Computed values

At the HSE06 ΔSCF on r2SCAN+rVV10 geometries level, an F atom (bonded to Hf of the surface; F-surface Hf 1.96 Å) of reacted NF3 (split into NO (with O from the slab, with no bond to the surface) and 3 × F (on Hf)) on clean monoclinic HfO₂(-111) surface (at a coverage of 0.76/nm²) (remark: its lab check passed, but had no case like this; other products may be lower) shows a core-level F 1s binding energy (from the vacuum level of the adsorbate-free surface, calibrated to one measured line) of 689.18 eV. According to HSE06 hybrid DFT, Na3Pt4Ge4 (space group I-43m) (r2SCAN structure) has a product ρλ of resistivity and mean free path (constant mean free path) of 25.2 ×10⁻¹⁶ Ω m². At the PBEsol ΔSCF on HSE06 geometries level, an N atom (bonded to 1 H at 1.02 Å and 3 Ga at 1.93 Å; 0.9 Å into the GaN from the interface at the N face (000-1) of GaN) in a stack of SiO2 on the polar faces of GaN (remark: atoms' shifts narrowly missed their lab check; one small model of the interface) shows a core-level N 1s binding-energy shift (relative to the mean line inside the GaN) of 0.51 eV, an initial-state part of the N 1s shift (relative to the mean line inside the GaN) of -0.10 eV and a final-state (screening) part of the N 1s shift (relative to the mean line inside the GaN) of 0.61 eV. According to detailed balance with unit sticking on rev-vdW-DF2, CH3NCH2 adsorbed on Al-terminated γ-TiAl(110) (remark: this method missed its lab check on binding energies) has a log10 of the desorption rate constant in s⁻¹ (200 °C) of 2.1, a log10 of the desorption rate constant in s⁻¹ (300 °C) of 4.9 and a log10 of the desorption rate constant in s⁻¹ (400 °C) of 6.8. At the r2SCAN ΔSCF level, an O atom (of a hydroxyl; neighbours Zn at 2.13 Å (which has 4 O), In at 2.17 Å (5 O), In at 2.39 Å (5 O); H at 1.018 Å; 1.02 Å from the defect) at interstitial H (charge +1; as a hydroxyl; nearest metals In at 2.5 Å, Zn at 2.5 Å, In at 2.7 Å, In at 2.7 Å and Zn at 2.7 Å) in amorphous indium gallium zinc oxide with an atomic ratio of In:Ga:Zn = 1:1:2 (remark: a learned potential made the glass; without the cell's charged background, about 0.2 eV higher per unit of positive charge) shows a core-level O 1s binding-energy shift (relative to its element's mean in the defect-free film) of 1.39 eV. At the HSE06 on r2SCAN geometries level, a Zn atom (bonded to 4 O; 3.16 Å from the defect) at an O vacancy holding one H (charge +1; as H on metal; the missing O was bonded to 2 Ga and 1 Zn; nearest metals Ga at 1.8 Å, Ga at 2.0 Å, Zn at 2.7 Å, Zn at 2.9 Å and Zn at 3.2 Å) in amorphous InGaZnO₄ generated with a cooling rate of 3 K/ps (remark: such values missed their lab check; a learned potential made the glass) shows a quadrupole coupling C_Q of ⁶⁷Zn of -19.5 MHz. According to r2SCAN on r2SCAN+rVV10 geometries, a surface Ru atom (bonded to H and 9 Ru, and to C of the adsorbate; 0.1 Å above the adsorbate-free surface's top heavy atom; one of 4 alike) beside reacted HfCp2Me2 (split into C11H13Hf (on Ru) and CH3 (on Ru)) on bare Ru(0001) (coverage 0.99 per nm²) (remark: other products may be lower) has a Bader charge of Ru (ground state) of 0.00 e, a Bader charge of Ru (with the core hole, counting its charge) of -0.26 e and a range of the initial-state Ru 3d5/2 shifts over the like atoms (highest less lowest) of 0.05 eV. At the rev-vdW-DF2 level, SiI4 adsorbed on Si-terminated NiSi2(111) (remark: an adsorbate has partly split) shows a zero-point energy change on adsorption of -0.02 eV, a net Bader charge on the adsorbate of -0.69 e, a work function change on adsorption (one adsorbate per 1.15 nm²) of 0.31 eV and a highest harmonic wavenumber of the adsorbate of 311 cm-1. According to ωB97M-V without VV10//ωB97X-D3(BJ), gaseous MoH2F4 (name: tetrafluorodihydridomolybdenum) has a dipole moment of 1.32 D. At the HSE06 hybrid DFT level, a vacancy of As next to interstitial H in zinc-blende GaAs (space group F-43m) (in its lowest form at each charge) shows a transition level above valence band (+2/0) of 0.60 eV, a pressure coefficient of the transition level's height above the valence band (+2/0) of -69 meV/GPa and a pressure coefficient of the transition level's depth below the conduction band (+2/0) of 187 meV/GPa. According to PBE0-D3(BJ)/SMD//B3LYP-D4, the two-HF pathway for Si–O cleavage in the Si(OSiH₃)₃-OH model of SiO₂ in aqueous solution (3 additional explicit water molecules, 1 M preassociated etchant, associative pathway) (remark: this method missed its lab check; the change with temperature is unreliable) has a log10 of the Eyring rate per bond in s⁻¹ (80 °C, 1 mol/L of preassociated etchant) of 0.6. At the ωB97M-V//r2SCAN+rVV10 level, BH₃ adsorbed on monolayer MoS₂ (freestanding) (non-dissociative adsorption, θ = 0.72 nm⁻²) (remark: not checked against measurements; counts from the monomer, though the vapour can be largely dimers) shows an adsorption energy (negative if bound) of -0.65 eV. According to HSE06 on r2SCAN geometries, an H atom (neighbours Zn at 1.66 Å (which has 4 O), Zn at 1.78 Å (3 O); nearest O at 2.28 and 2.42 Å) at interstitial H (charge 0; as H on metal; nearest metals Zn at 1.7 Å, Zn at 1.8 Å, In at 2.8 Å, Zn at 2.9 Å and Zn at 3.3 Å) in indium zinc oxide (amorphous, 1 In per 2 Zn) (remark: a learned potential made the glass; the structure isn't a minimum in HSE06; this form is never the stable one in HSE06) has a net s spin on the atom (in its PAW sphere) of 0.165 electrons. At the DFT (PBEsol) level, the band of the wag of PH2 bonded to Ge (one mode per cell) at the reacting site after the step PH3(g) → PH2* + H* (at the two atoms of one dimer (bare Ge and bare Ge)) on clean, 2×1-reconstructed (001) face of silicon (2.4 nm² supercell) (remark: not checked against measurements; the product may have lower forms; rough, from few k-points) shows an infrared intensity (per cell, summed over both in-plane directions) of 68 km/mol. At the one-shot HSE06 on r2SCAN+rVV10 orbitals and geometries level, a slab model of the orthorhombic Pca21 ZrO₂ (100) surface (free-standing, 6 cation layers) (polar c axis, 2×1 supercell, clean surfaces) (remark: not checked against measurements) shows a surface energy (mean of both faces) of 1.4 J/m², an energy relative to the bulk monoclinic (P21/c) phase of 429.8 meV per cation and an energy of the crystal that it was cut from relative to the bulk monoclinic (P21/c) phase of 62.4 meV per cation. According to PBEsol + Landauer transport, the O impurity in a Σ7 [-111](321) symmetric tilt boundary of BCC W (interstitial solute, areal density 5.32 nm⁻²) (remark: the same calculation in r2SCAN missed its lab check on pure metals' clean boundaries; the solute changed the boundary's structure; may not be converged) has a specific resistance added to the clean boundary's of 0.6 fΩ m², a specific resistance of 1.70 fΩ m², a mean electron reflection probability of 60.9 % and a Landauer conductance per area of 0.3579 ×10¹⁵ S/m². At the RPBE//r2SCAN+rVV10 level, the reaction SiMe3(NMe2) → SiMe3* + NMe2* (SiMe3(NMe2) = (dimethylamino)trimethylsilane) on (110)-oriented Mo with a (2×1) superstructure of O in threefold hollows (one O per two surface Mo atoms) (1.12 nm² surface unit cell) (remark: r2SCAN+rVV10 missed its lab check on barriers) shows an activation barrier (from the adsorbed state) of 0.98 eV and a transition-state energy (relative to the separated reactants) of 1.84 eV. At the a mean-field microkinetic model on rev-vdW-DF2 (worse than guessing on published processes) level, thermal ALD of Rh on Rh(111) from RhF6, then CH3CH2I, then H2 (doses: 10 Pa for 2 s then 100 Pa for 10 s then 100 Pa for 10 s, with 5 s purges) (remark: this model missed its lab check; saturation is unsure, as dense layers rebuild the surface; by-products leave only because the model's crowding weakens their binding; self-limited growth) shows a net Rh growth per cycle (300 °C) of 0.57 atoms/nm² and a net Rh growth per cycle (400 °C) of 0.82 atoms/nm². At the r2SCAN-D4//ωB97X-D3(BJ) level, gaseous Ni(OAc) (name: (acetato)nickel) (remark: not checked against measurements; the double hybrid and the other functionals disagree) shows a vertical electron affinity of 0.98 eV. At the HISS level, vacant O site near the boundary between non-crystalline HfO₂ and non-crystalline In₃GaZn₂O₈ (site in the amorphous In₃GaZn₂O₈ film, 5.5 Å off interface 2, bonds to 1 gallium, 1 indium and 1 zinc) (remark: one site in one model; the glass itself may hold the carrier; a nearby site is lower; a lower state of another sort isn't counted; not converged with the cell's size; a lower structure may be missing; the same calculation in HSE06 missed its lab check) shows a transition level above valence band of amorphous In3GaZn2O8 (+2/0) of 3.10 eV. According to r2SCAN + T-matrix and Boltzmann transport, a Crᵢ center in cubic boron arsenide (neutral charge state, defect density 1×10²⁰ cm⁻³) (remark: this method missed its lab check) has a mean phonon-defect scattering rate (1.5 THz) of 0.47 ns⁻¹, a mean phonon-defect scattering rate (2 THz) of 1.7 ns⁻¹, a mean phonon-defect scattering rate (3 THz) of 19 ns⁻¹, a mean phonon-defect scattering rate (4 THz) of 160 ns⁻¹, a mean phonon-defect scattering rate (6 THz) of 120 ns⁻¹ and a mean phonon-defect scattering rate (8 THz) of 88 ns⁻¹. At the HSE06 hybrid DFT level, a V_B center in c-boron nitride (charge -1, spin 1, about Cs symmetry, nucleus: B with 4 N at 1.51 to 1.60 Å, 3.04 Å from the atom with the most spin, mean of 2 alike) (remark: in a test radical the isotropic part was over 25% off the all-electron value) shows an isotropic ¹¹B hyperfine coupling a of -4.72 MHz and an axial ¹¹B hyperfine coupling b (A∥ = a + 2b) of 1.06 MHz. According to r2SCAN+rVV10, wurtzite Al₀.₆₇Sc₀.₃₃N with 4.17% of the anions replaced by As (cell and ions relaxed to zero stress, single Al₃₂Sc₁₆N₄₆As₂ SQS cell) has a static permittivity perpendicular to c (at fixed strain) of 10.00 and a static permittivity along c (at fixed strain) of 12.85. According to HSE06 on r2SCAN geometries, an In atom (bonded to 5 O; to 4 O without the defect; 3.42 Å from the defect) at an O vacancy (charge +2; the missing O was bonded to 4 In; nearest metals In at 2.1 Å, In at 2.2 Å, In at 2.3 Å, In at 2.3 Å and In at 3.4 Å) in indium zinc oxide (amorphous, 5 In per 1 Zn) (remark: such values missed their lab check, which had only other elements; a learned potential made the glass; includes a lasting rearrangement of the glass; the sign means little, as η is near 1) has a quadrupole coupling C_Q of ¹¹⁵In of 298 MHz.